{"compound": "Ge1 Rh2 Ta1", "space_group": "#63", "method": "r2SCAN", "reflectance (450 nm) [%]": 53, "reflectance (550 nm) [%]": 51, "reflectance (633 nm) [%]": 49, "reflectance (650 nm) [%]": 49}
{"compound": "Ir1 Ni2 Zn8", "space_group": "#12", "method": "r2SCAN", "reflectance (450 nm) [%]": 49, "reflectance (550 nm) [%]": 50, "reflectance (633 nm) [%]": 55, "reflectance (650 nm) [%]": 56}
{"compound": "La1 O1 S2 Te1", "space_group": "#129", "method": "r2SCAN", "reflectance (450 nm) [%]": 48, "reflectance (550 nm) [%]": 54, "reflectance (633 nm) [%]": 63, "reflectance (650 nm) [%]": 64}
{"compound": "Hf5 In3 P1", "space_group": "#193", "method": "r2SCAN", "reflectance (450 nm) [%]": 46, "reflectance (550 nm) [%]": 49, "reflectance (633 nm) [%]": 52, "reflectance (650 nm) [%]": 52}
{"compound": "Au1 Ba2 Rh1 Zn6", "space_group": "#225", "method": "r2SCAN", "reflectance (450 nm) [%]": 57, "reflectance (550 nm) [%]": 45, "reflectance (633 nm) [%]": 43, "reflectance (650 nm) [%]": 42}
{"compound": "LiSc3Ru2", "space_group": "P4/mmm", "method": "r2SCAN", "reflectance (450 nm) [%]": 43, "reflectance (550 nm) [%]": 45, "reflectance (633 nm) [%]": 51, "reflectance (650 nm) [%]": 51}
{"compound": "Au14 Cu1 Mg1", "space_group": "#123", "method": "r2SCAN", "reflectance (450 nm) [%]": 42, "reflectance (550 nm) [%]": 60, "reflectance (633 nm) [%]": 84, "reflectance (650 nm) [%]": 87}
{"compound": "La4Pt3", "space_group": "R-3c", "method": "r2SCAN", "reflectance (450 nm) [%]": 21, "reflectance (550 nm) [%]": 59, "reflectance (633 nm) [%]": 63, "reflectance (650 nm) [%]": 63}
{"compound": "N2 Si1 Ti4 Zn1", "space_group": "#187", "method": "r2SCAN", "reflectance (450 nm) [%]": 49, "reflectance (550 nm) [%]": 51, "reflectance (633 nm) [%]": 52, "reflectance (650 nm) [%]": 53}
{"compound": "BaSrIn2Sn2", "space_group": "P63/mmc", "method": "r2SCAN", "reflectance (450 nm) [%]": 53, "reflectance (550 nm) [%]": 54, "reflectance (633 nm) [%]": 55, "reflectance (650 nm) [%]": 55}
{"compound": "Hf4TaC5", "space_group": "R-3m", "method": "r2SCAN", "reflectance (450 nm) [%]": 37, "reflectance (550 nm) [%]": 41, "reflectance (633 nm) [%]": 42, "reflectance (650 nm) [%]": 42}
{"compound": "In1 Sr1 Zn1", "space_group": "#194", "method": "r2SCAN", "reflectance (450 nm) [%]": 31, "reflectance (550 nm) [%]": 56, "reflectance (633 nm) [%]": 68, "reflectance (650 nm) [%]": 69}
{"compound": "In1 Pt1 Sb1", "space_group": "#216", "method": "r2SCAN", "reflectance (450 nm) [%]": 57, "reflectance (550 nm) [%]": 49, "reflectance (633 nm) [%]": 43, "reflectance (650 nm) [%]": 42}
{"compound": "Ag2 La2 Sc1", "space_group": "#127", "method": "r2SCAN", "reflectance (450 nm) [%]": 44, "reflectance (550 nm) [%]": 49, "reflectance (633 nm) [%]": 55, "reflectance (650 nm) [%]": 57}
{"compound": "SrMg2Ag2", "space_group": "I4/mmm", "method": "r2SCAN", "reflectance (450 nm) [%]": 79, "reflectance (550 nm) [%]": 85, "reflectance (633 nm) [%]": 87, "reflectance (650 nm) [%]": 87}
{"compound": "Au3 Ba2 Pd1 Sb4", "space_group": "#115", "method": "r2SCAN+rVV10", "reflectance (450 nm) [%]": 48, "reflectance (550 nm) [%]": 44, "reflectance (633 nm) [%]": 43, "reflectance (650 nm) [%]": 43}
{"compound": "Ag2 Ba1 In1 Sn1", "space_group": "#44", "method": "r2SCAN", "reflectance (450 nm) [%]": 52, "reflectance (550 nm) [%]": 61, "reflectance (633 nm) [%]": 50, "reflectance (650 nm) [%]": 48}
{"compound": "Cu4 La1 Pd8", "space_group": "#139", "method": "r2SCAN", "reflectance (450 nm) [%]": 53, "reflectance (550 nm) [%]": 54, "reflectance (633 nm) [%]": 57, "reflectance (650 nm) [%]": 57}
{"compound": "Hg1 O4 Os1", "space_group": "#15", "method": "r2SCAN+rVV10", "reflectance (450 nm) [%]": 13, "reflectance (550 nm) [%]": 32, "reflectance (633 nm) [%]": 38, "reflectance (650 nm) [%]": 38}
{"compound": "As1 Ru1 Ti1", "space_group": "#189", "method": "r2SCAN", "reflectance (450 nm) [%]": 52, "reflectance (550 nm) [%]": 56, "reflectance (633 nm) [%]": 55, "reflectance (650 nm) [%]": 55}
{"compound": "Ga1 Hf1 Ru1", "space_group": "#189", "method": "r2SCAN", "reflectance (450 nm) [%]": 50, "reflectance (550 nm) [%]": 43, "reflectance (633 nm) [%]": 43, "reflectance (650 nm) [%]": 44}
{"compound": "Co2 Ge1 Zr1", "space_group": "#225", "method": "r2SCAN", "reflectance (450 nm) [%]": 47, "reflectance (550 nm) [%]": 56, "reflectance (633 nm) [%]": 49, "reflectance (650 nm) [%]": 48}
{"compound": "Mg1 Ti3", "space_group": "#187", "method": "r2SCAN", "reflectance (450 nm) [%]": 52, "reflectance (550 nm) [%]": 53, "reflectance (633 nm) [%]": 60, "reflectance (650 nm) [%]": 60}
{"compound": "S1 Se2 Sn2", "space_group": "#71", "method": "r2SCAN+rVV10", "reflectance (450 nm) [%]": 41, "reflectance (550 nm) [%]": 43, "reflectance (633 nm) [%]": 42, "reflectance (650 nm) [%]": 42}
{"compound": "Ta4CoRh", "space_group": "P4/mcc", "method": "r2SCAN", "reflectance (450 nm) [%]": 55, "reflectance (550 nm) [%]": 58, "reflectance (633 nm) [%]": 61, "reflectance (650 nm) [%]": 62}
{"compound": "L12 Pd3Au", "method": "r2SCAN", "reflectance (450 nm) [%]": 60, "reflectance (550 nm) [%]": 64, "reflectance (633 nm) [%]": 67, "reflectance (650 nm) [%]": 67}
{"compound": "TaFeIrZn", "space_group": "F-43m", "method": "r2SCAN", "reflectance (450 nm) [%]": 45, "reflectance (550 nm) [%]": 46, "reflectance (633 nm) [%]": 46, "reflectance (650 nm) [%]": 46}
{"compound": "Ir1 La1 P1 Rh1 Sn1", "space_group": "#129", "method": "r2SCAN", "reflectance (450 nm) [%]": 42, "reflectance (550 nm) [%]": 49, "reflectance (633 nm) [%]": 48, "reflectance (650 nm) [%]": 49}
{"compound": "Mo8 V3", "space_group": "#12", "method": "r2SCAN", "reflectance (450 nm) [%]": 58, "reflectance (550 nm) [%]": 59, "reflectance (633 nm) [%]": 59, "reflectance (650 nm) [%]": 60}
{"compound": "Nb4BBi2", "space_group": "I4/m", "method": "r2SCAN", "reflectance (450 nm) [%]": 51, "reflectance (550 nm) [%]": 54, "reflectance (633 nm) [%]": 57, "reflectance (650 nm) [%]": 57}
{"compound": "Ca2 Ge1 Zn5", "space_group": "#63", "method": "r2SCAN", "reflectance (450 nm) [%]": 55, "reflectance (550 nm) [%]": 58, "reflectance (633 nm) [%]": 57, "reflectance (650 nm) [%]": 58}
{"compound": "Ga4 Sr3 Zn2", "space_group": "#187", "method": "r2SCAN", "reflectance (450 nm) [%]": 37, "reflectance (550 nm) [%]": 54, "reflectance (633 nm) [%]": 50, "reflectance (650 nm) [%]": 47}